First-principles data

With B2GP-PLYP-D3(BJ)//ωB97X-D3(BJ), we obtain for the gas-phase dissociative electron attachment e⁻ + SbEt → Sb⁻ + C2H5 (remark: not checked against measurements) a thermochemical reaction threshold ΔE(0 K) of 0.92 eV.
Calculations on F in an interstitial position in diamond cubic silicon (charge -1, atom: Si with 4 Si at 2.35 to 2.37 Å and 1 F at 2.75 Å, 2.8 Å from the defect) with r2SCAN ΔSCF (remark: such values missed their lab check; one k-point can split like atoms by about 0.3 eV; the frozen core may make Si's shifts 10 to 20% too large) yield a Si 2p core-level shift relative to the perfect crystal of -0.45 eV, an initial-state contribution to the Si 2p core-level shift relative to the perfect crystal of -0.44 eV and a final-state contribution to the Si 2p core-level shift relative to the perfect crystal of -0.01 eV.
With PBE0-D3(BJ)//ωB97X-D3(BJ), we obtain for the gas-phase dissociative electron attachment e⁻ + ZrEtCl3 → ZrCl3⁻ + C2H5 (remark: not checked against measurements; a ground state's spin is unsure) a thermochemical reaction threshold ΔE(0 K) of 1.46 eV.
Calculations on surface-bound CH4 on (210)-oriented TiSi (silicon termination, axial lengths b < c < a) with detailed balance with unit sticking on r2SCAN+rVV10//rev-vdW-DF2 (remark: the same calculation in rev-vdW-DF2 missed its lab check on binding energies) yield a log10 of the desorption rate constant in s⁻¹ at 200 °C of 11.5, a log10 of the desorption rate constant in s⁻¹ at 300 °C of 11.9 and a log10 of the desorption rate constant in s⁻¹ at 400 °C of 12.1.
With a collision-limit estimate on PBE0-D3(BJ), we obtain for the gas-phase reaction [Zn(SiH3)2]2 → 2 Zn(SiH3)2 (remark: not checked against measurements; at the collision or kT/h limit) a maximum possible log10 k∞ at 400 °C, k∞ in s⁻¹ of 13.1.
Calculations on a surface Al atom (bonded to 5 O; 1.4 Å below the adsorbate-free surface's top heavy atom) beside intact adsorbed TaCl5 on hydroxylated α-Al2O3(0001), with 15.3 bridging OH per nm² (coverage 0.73 per nm²) with r2SCAN ΔSCF on r2SCAN+rVV10 geometries (remark: its lab check passed, but had no case like this; a bond of the surface opens) yield an Al 2p3/2 BE shift from the substrate signal of 0.44 eV, an initial-state part of BE(Al 2p3/2) − BE(substrate Al 2p3/2) of 0.30 eV and an Al 2p3/2 XPS shift due to final-state effects, measured from the substrate's own peak of 0.14 eV.
Calculations on a Si dopant on a Hf site paired with an O vacancy in monoclinic hafnium oxide (charge -1, spin 1/2, on the O site with 3 Hf at a mean 2.08 Å, about C1 symmetry, nucleus: Hf with 6 O at 2.02 to 2.27 Å and 1 Si at 2.75 Å, 2.75 Å from the atom with the most spin) with HSE06 hybrid DFT yield a Voronoi atomic spin population ρ of 0.144 electrons, a l = 0 projected spin population in the atom's PAW sphere of 0.002 electrons, a PAW-sphere p spin population of the atom of 0.005 electrons and a d-orbital spin population in the atom's PAW sphere of 0.104 electrons.
Calculations on the gas-phase reaction e + FeOF2 → FeOF + F⁺ + 2e with ωB97M-V//ωB97X-D3(BJ) (remark: not checked against measurements; the double hybrid and the other functionals disagree; a ground state's spin is unsure) yield a thermochemical reaction threshold ΔE(0 K) of 20.86 eV.